Computed values

| crystal | symmetry | method | result |
|---|---|---|---|
| C8H7NSe2 | P21 | HISS | calculated smallest direct gap 2.324 eV |
| HfMnAg | I4mm | DFT (PBEsol) | volume 17 Å³/atom |